thermal ALD of CoSi on Co/Si-terminated CoSi(100) from Co(iPr-amd)2, then SiHCl3, then H2, doses: 10 Pa for 2 s then 100 Pa for 10 s then 100 Pa for 10 s, with 5 s purges, iPr-amd: N,N'-diisopropylacetamidinate | a mean-field microkinetic model on rev-vdW-DF2 (worse than guessing on published processes) (remark: this model missed its lab check; growth from the precursor alone may be false; the precursor already loosens a ligand as it lands; the model has no sink for the precursor's carbon, so any that stays limits growth; some by-products' volatility is assumed; self-limited growth; growth that counts as self-limited may still rise with the dose) | net Co growth per cycle (300 °C) 4.6 atoms/nm² | net Si growth per cycle (300 °C) 4.6 atoms/nm²
Co thermal ALD on Co(0001) with Co(acac)2 as precursor, O2 as first co-reactant and NH3 as second co-reactant, doses: 10 Pa for 2 s then 100 Pa for 10 s then 100 Pa for 10 s, with 5 s purges, acac: acetylacetonate | a mean-field microkinetic model on r²SCAN+rVV10//rev-vdW-DF2 (worse than guessing on published processes) (remark: this model missed its lab check; the model has no sink for the precursor's carbon, so any that stays limits growth; the precursor may be bound too weakly, as this method favours another spin; saturation is unsure, as dense layers rebuild the surface; no growth of Co, with solid Co3O4 favoured; that may be false, as this functional puts deposition too far uphill) | net Co growth per cycle (100 °C) 0.00 atoms/nm²
thermal ALD of CoSi2 on Co/Si-terminated CoSi2(110) from Co(CH2CHCH2)(CO)3, then SiH2I2, doses: 10 Pa for 2 s then 100 Pa for 10 s, with 5 s purges | a mean-field microkinetic model on r²SCAN+rVV10//rev-vdW-DF2 (worse than guessing on published processes) (remark: this model missed its lab check; the model has no sink for the precursor's carbon, so any that stays limits growth; some by-products' volatility is assumed; no growth of CoSi2, with solid C favoured; that may be false, as this functional puts deposition too far uphill) | net Co growth per cycle (400 °C) 0.00 atoms/nm² | net Si growth per cycle (400 °C) 0.00 atoms/nm²
thermal ALD of CoAl on Al/Co-terminated CoAl(110) from CoCp2, then AlH3(N(CH3)3), doses: 10 Pa for 2 s then 100 Pa for 10 s, with 5 s purges | a mean-field microkinetic model on r²SCAN+rVV10//rev-vdW-DF2 (worse than guessing on published processes) (remark: this model missed its lab check; the model has no sink for the precursor's carbon, so any that stays limits growth; the slab's lower magnetic state isn't used; the cycles deposit an excess of the co-reactant's metal, with solid AlN favoured; the co-reactant alone keeps depositing its own metal) | net Co growth per cycle (200 °C) 0.00 atoms/nm² | net Co growth per cycle (300 °C) 0.0052 atoms/nm²